Computed values

| Compound | Symmetry | Method | Remark | CBM effective mass [m₀] |
|---|---|---|---|---|
| Br6CaK2Pb | R3 | r²SCAN | doubtful | 0.85 |
| Al4Se4BrClI2 | P1 | r²SCAN+D3(BJ)-ATM | doubtful | 0.43 |
| ZnIn2ZrN4 | I-4 | mTASK | - | 0.41 |
| Al3As2InSb2 | Pm | r²SCAN | - | 0.17 |
| KSbTe2 | C2/c | GGA-PBEsol | - | 0.34 |
| ordered HgTe0.75Se0.25 | Pm | HSE06+D3(BJ) | - | 0.17 |
| Pb5ZnSe6 | C2/m | r²SCAN | - | 0.24 |
| FeH6Zn2 | Fm-3m | GGA-PBEsol | - | 0.73 |
| MgTiF6 (magnesium hexafluorotitanate) | Fm-3m | LDA | doubtful | 5.42 |
| Ba2PbS2SrTe2 | P2/m | GGA-PBEsol | doubtful | 0.45 |
| H4La2Te | R-3m | LDA | - | 0.72 |
| LiYBr4 | C2/m | LDA | doubtful | 1.03 |